Simulation summary

Formula	Space group	Theory	Interband ε_2 averaged over 800–2500 nm
Sr2MgGeN	P4/mmm, No. 123	DFT (r2SCAN)	7.1
Sc4PdInAl2	R-3m, No. 166	DFT (r2SCAN)	27
BaZn2SnSi	I4mm, No. 107	DFT (r2SCAN)	17
YZrRu2	P4/mmm	DFT (r2SCAN)	15
Mg2Ga4Al	I4/mmm	DFT (r2SCAN)	46
TaRhAu2	I-4m2	DFT (r2SCAN)	27
Zr2CuAl5	Pbam, No. 55	DFT (r2SCAN)	20
Ag6Au3In2	C2/m, No. 12	DFT (r2SCAN)	34
BaYPdTe3	Cmcm, No. 63	r2SCAN+rVV10	6.0
Sc2Ni2Sn3	Cmcm, No. 63	DFT (r2SCAN)	32
RhIr4	R-3m, No. 166	DFT (r2SCAN)	52
Ba3Ge2Si2	C2/m, No. 12	DFT (r2SCAN)	19
Sc4SnAsSe2	P2/m, No. 10	DFT (r2SCAN)	9.8
Ag15In4Sb	P4/mmm, No. 123	DFT (r2SCAN)	36
YIrAs	I41md, No. 109	DFT (r2SCAN)	25
Sc6Ge2SiSe3	C2/m, No. 12	DFT (r2SCAN)	16
Y4RhIn3	P4/mmm, No. 123	DFT (r2SCAN)	32
ordered LaNi2Sb1.5As0.5	P-4m2, No. 115	DFT (r2SCAN)	31
Zr3InCN	P-3m1	DFT (r2SCAN)	35
Zr3Ir2	P-3m1, No. 164	DFT (r2SCAN)	26
Y2AgBi4	P-4m2	r2SCAN+rVV10	27
Ti5Ir4In	P4/mmm, No. 123	DFT (r2SCAN)	30
Pt2Ge	Pnma, No. 62	DFT (r2SCAN)	19
HfPdPt2	P4/mmm, No. 123	DFT (r2SCAN)	6.7
Sc2MgZrC	P4/mmm, No. 123	DFT (r2SCAN)	20
YHfRu2	P4/mmm, No. 123	DFT (r2SCAN)	13
TiNbCo	Cmcm	DFT (r2SCAN)	38
Y3RhIr2Sn3	P-62m, No. 189	DFT (r2SCAN)	20
CrFe2Zn	Cmmm, No. 65	DFT (r2SCAN)	44
Mn2ZnC	R3m, No. 160	DFT (r2SCAN)	37
GdFe2Si2	I4/mmm, No. 139	DFT (r2SCAN)	25
La3Si3Cl2	C2/m, No. 12	r2SCAN+rVV10	11